[TM] In2Al3ZnCa3 (space group P-62m, hexagonal): theoretical E_gap = 0.00 eV
[r2SCAN+rVV10] In2Pd (space group I4/mcm, tetragonal): enthalpy of formation = -0.44 eV atom⁻¹